Simulation summary

epsilon-Ag₂V₄O₁₁ by DFT-r2SCAN => magnetization M 0.00 Bohr magnetons per atom
ZnSn2F6 (R3) by HSE06+D3 => magnetization M 0.00 Bohr magnetons per atom
rock-salt CsF by B3LYP => magnetization M 0.00 Bohr magnetons per atom
monoclinic Cu₄NbS₄Cl (P2₁) by r²SCAN+rVV10 => magnetization M 0.00 Bohr magnetons per atom
tetragonal Sc₂NiB₆ (P4/mbm) by DFT-PBE => magnetization M 0.00 Bohr magnetons per atom
B-type Sc2O3 (C2/m) by DFT-r2SCAN => magnetization M 0.00 Bohr magnetons per atom
monoclinic La₂Re₂Ga₂C (C2/m) by DFT-r2SCAN => magnetization M 0.00 Bohr magnetons per atom
cubic RbKO (F-43m) by DFT-r2SCAN => magnetization M 0.00 Bohr magnetons per atom
MnCoSi2 (P21) by DFT-r2SCAN => magnetization M 0.51 Bohr magnetons per atom
zinc-blende ZnSe (F-43m) by DFT-r2SCAN => magnetization M 0.00 Bohr magnetons per atom
rhombohedral ZnFe₃O₆ (R3) by DFT-r2SCAN => magnetization M 0.10 Bohr magnetons per atom
monoclinic Li₃SbO₄ (P2/c) by r²SCAN+rVV10 => magnetization M 0.00 Bohr magnetons per atom
monoclinic K₂Mn₃S₄ (P2/c) by DFT-r2SCAN => magnetization M 0.00 Bohr magnetons per atom
orthorhombic TcAl₆ (Cmcm) by DFT-r2SCAN => magnetization M 0.00 Bohr magnetons per atom
trigonal K₃AgCr₂O₈ (P-3m1) by r²SCAN+rVV10 => magnetization M 0.00 Bohr magnetons per atom
La4Eu3Rh4Te5 (R-3m) by DFT-PBE => magnetization M 1.31 Bohr magnetons per atom